DFT results

Task: estimate the HSE06 hybrid DFT result for the (100) CaHf2Ir2 surface (I4/mmm) (6.6 Å thin film) (remark: doubtful: it includes the strain energy of another functional's geometry).
Answer: surface energy 1.69 J m-2

Task: estimate the B3PW91 result for Rb2SeBr4 (I4/mmm).
Answer: calculated largest energy gap near the Fermi level 3.404 eV and calculated HOMO-LUMO energy gap ΔE_HL 3.404 eV

Q: What does r2SCAN meta-GGA give for the (100) Ag8In3 surface (C2/m) (4.5 Å thin film)?
A: The DOS near E_F (about ±0.2 eV) is 0.390 states/eV per atom.

Q: What does HSE06 hybrid DFT give for Ir8Ag5Rh (Amm2) (remark: doubtful: it includes the strain energy of another functional's geometry)?
A: The E_f is 0.28 eV per atom.

Task: estimate the SCAN+rVV10 result for a neutral Ti_Ag center in TiAgAl2 (P4/mmm) (32-site supercell).
Answer: DOS near E_F (about ±0.4 eV) 0.547 states/eV per atom

Q: What does HSE06+D3(BJ) give for MgGa2Te4 (R-3m)?
A: The calculated largest energy gap near the Fermi level is 0.850 eV and the calculated HOMO-LUMO energy gap ΔE_HL is 0.850 eV.

Q: What does HSE06 hybrid DFT give for Hg4Sr3ZnO8 (R-3m) (remark: doubtful)?
A: The effective mass of electrons is 0.62 m₀.

Task: estimate the PET-OMat-S (machine-learned potential) result for a neutral Pt-on-Al antisite in Pt5AlSi (P4/mmm) (28-atom cell, from the pure elements).
Answer: formation energy E_f 2.84 eV

Q: What does DFT (PBEsol) give for an Al_Fe center in Fe2GaSi (P4/mmm) (1-in-16 replacement) (remark: doubtful)?
A: The net spin magnetisation per cell is 0.000 μ_B.

Q: What does r²SCAN+SOC give for Ag substituting for Zn (site 1 of 3) in MgLa2Pt3Zn4 (C222) (1 in 12)?
A: The DOS near E_F (about ±0.4 eV) is 0.484 states/eV per atom.

Q: What does r2SCAN meta-GGA give for a Se_Cl center in CsClF6 (R-3m) (1-in-4 replacement)?
A: The net spin magnetisation per cell is 1 μ_B and the highest spin moment of any atom is 0.193 μ_B.

Task: estimate the r²SCAN+SOC result for the (11-20) surface of NbTi2C3 (P-3m1) (9.2 Å film).
Answer: electron work function 3.83 eV

Experimentally, Al0.25Ga0.75N (alloy, amorphous) has an optical gap of 4.1 eV (film, from transmission cutoff near 300 nm, UV-visible transmission).
Q: What does DFT-LDA give for Ga3AlN4 (Cm)?
A: The calculated band gap is 2.55 eV.

Task: estimate the GAM result for a Mo_Sn center in rock-salt SnTe (Fm-3m) (1-in-16 replacement).
Answer: net spin magnetisation per cell 4.001 μ_B and highest spin moment of any atom 3.121 μ_B

Task: estimate the HSE06 hybrid DFT result for a sheet of VOCl (Pmmn) (1 layer).
Answer: net spin moment 0.67 Bohr magnetons per atom

Task: estimate the r²SCAN+SOC result for a neutral V_Cu center (next to 8 Cu and 4 Pd) in RhPdCu6 (P4/mmm) (32-site supercell).
Answer: DOS near E_F (about ±0.4 eV) 0.650 states/eV per atom